ωB97X-D3(BJ) predicts that gaseous Mo(OAc)2⁺ (quartet, cation of: bis(acetato)molybdenum) has a ZPE of 2.811 eV. ωB97X-D3(BJ) gives gaseous Ir(C5Me5)(C2H4)2⁻ (doublet, anion of: bis(ethylene)(pentamethylcyclopentadienyl)iridium) (remark: more diffuse functions might bind the anion more; the ion is at best metastable) a ZPE of 8.952 eV. ωB97X-D3(BJ) gives gaseous ClO2⁺ (singlet, cation of: chlorine dioxide) a ZPE of 0.202 eV. ωB97X-D3(BJ) gives gaseous CuCp(CNMe) (name: (cyclopentadienyl)(methyl isocyanide)copper) a ZPE of 3.580 eV. ωB97X-D3(BJ) gives gaseous Mo(PF3)4⁻ (doublet, anion of: tetrakis(trifluorophosphine)molybdenum) a ZPE of 1.137 eV. ωB97X-D3(BJ) predicts that gaseous In(C5Me5)Me⁻ (singlet, rearranged, anion of: methyl(pentamethylcyclopentadienyl)indium) (remark: a structure keeps a stray imaginary mode) has a ZPE of 6.903 eV. ωB97X-D3(BJ) gives gaseous SnH3(SiMe3) (name: trihydrido(trimethylsilyl)tin) a ZPE of 3.602 eV. ωB97X-D3(BJ) predicts that gaseous ZrCpCl2⁺ (singlet, cation of: dichloro(cyclopentadienyl)zirconium) has a ZPE of 2.392 eV. ωB97X-D3(BJ) predicts that gaseous SiOCl (name: chlorooxosilicon) has a ZPE of 0.123 eV. ωB97X-D3(BJ) gives gaseous Se(SiMe3)2⁻ (doublet, anion of: bis(trimethylsilyl)selenium) (remark: the ion is at best metastable) a ZPE of 6.046 eV. ωB97X-D3(BJ) predicts that gaseous MoCpMe(CO)3⁺ (doublet, cation of: tricarbonyl(cyclopentadienyl)(methyl)molybdenum) has a ZPE of 4.027 eV. ωB97X-D3(BJ) predicts that gaseous PCl2(OiPr) (name: dichloro(isopropoxy)phosphine) has a ZPE of 2.820 eV. ωB97X-D3(BJ) predicts that gaseous CaF2⁺ (doublet, cation of: calcium difluoride) has a ZPE of 0.078 eV. ωB97X-D3(BJ) gives gaseous RhO2 (name: rhodium dioxide) a ZPE of 0.120 eV. ωB97X-D3(BJ) predicts that gaseous GaF2(NH2)⁻ (doublet, anion of: amidodifluorogallium) has a ZPE of 0.762 eV, a lowest harmonic wavenumber ν̃_min of 29 cm-1 and a highest harmonic frequency ω_max of 3595 cm-1. ωB97X-D3(BJ) gives gaseous AlMe2(NMe2) (name: (dimethylamido)dimethylaluminium) a ZPE of 4.199 eV. ωB97X-D3(BJ) predicts that gaseous SiO(OH) (name: hydroxooxosilicon) has a ZPE of 0.459 eV. ωB97X-D3(BJ) gives gaseous RhCp(chd)⁻ (doublet, rearranged, anion of: (1,3-cyclohexadiene)(cyclopentadienyl)rhodium) (remark: the ion is at best metastable) a ZPE of 5.607 eV. ωB97X-D3(BJ) gives gaseous pyrimidine⁺ (doublet, rearranged, cation of: pyrimidine) a ZPE of 2.133 eV. ωB97X-D3(BJ) gives gaseous Hf(SiCl3)Cl3⁺ (doublet, rearranged, cation of: trichloro(trichlorosilyl)hafnium) a ZPE of 0.272 eV, a lowest harmonic wavenumber ν̃_min of 13 cm-1 and a highest harmonic frequency ω_max of 651 cm-1. ωB97X-D3(BJ) predicts that gaseous ClNO (name: nitrosyl chloride) has a ZPE of 0.182 eV. ωB97X-D3(BJ) gives gaseous SiCl2(PH3) (name: dichloro(phosphine)silicon) a ZPE of 0.840 eV, a lowest harmonic wavenumber ν̃_min of 83 cm-1 and a highest harmonic frequency ω_max of 2545 cm-1. ωB97X-D3(BJ) predicts that gaseous GaEt2Cl (name: chlorodiethylgallium) has a ZPE of 3.586 eV. ωB97X-D3(BJ) gives gaseous MnO3Cl⁻ (doublet, anion of: chlorotrioxomanganese) a ZPE of 0.297 eV, a lowest harmonic wavenumber ν̃_min of 188 cm-1 and a highest harmonic frequency ω_max of 1010 cm-1. ωB97X-D3(BJ) predicts that gaseous SnCl4(thf) (name: tetrachloro(tetrahydrofuran)tin) has a ZPE of 3.417 eV. ωB97X-D3(BJ) predicts that gaseous ReO3(OH)⁺ (doublet, cation of: hydroxotrioxorhenium) has a ZPE of 0.597 eV, a lowest harmonic wavenumber ν̃_min of 177 cm-1 and a highest harmonic frequency ω_max of 3759 cm-1. ωB97X-D3(BJ) predicts that gaseous SiH2(OH2) (name: aquadihydridosilicon) has a ZPE of 1.088 eV, a lowest harmonic wavenumber ν̃_min of 169 cm-1 and a highest harmonic frequency ω_max of 3911 cm-1. ωB97X-D3(BJ) gives gaseous Hf(OtBu)2⁺ (doublet, cation of: bis(tert-butoxo)hafnium) a ZPE of 6.887 eV. ωB97X-D3(BJ) predicts that gaseous MoO2(acac)⁺ (singlet, cation of: (acetylacetonato)dioxomolybdenum) has a ZPE of 3.284 eV. ωB97X-D3(BJ) gives gaseous SnCl(NMe2)2⁻ (singlet, anion of: chlorobis(dimethylamido)tin) a ZPE of 4.429 eV. ωB97X-D3(BJ) predicts that gaseous SrF2⁻ (doublet, anion of: strontium difluoride) has a ZPE of 0.057 eV. ωB97X-D3(BJ) gives gaseous SiH2F2⁻ (doublet, anion of: difluorosilane) (remark: the ion is at best metastable) a ZPE of 0.538 eV, a lowest harmonic wavenumber ν̃_min of 244 cm-1 and a highest harmonic frequency ω_max of 2072 cm-1.